{"formula": "BaCaSbF", "sg": "P4/nmm", "case": "on the lattice of BaCaAsF", "xc": "DFT-HSE06", "lowest Γ-point phonon frequency excluding acoustic modes (imaginary reported as negative) [cm⁻¹]": 62.51}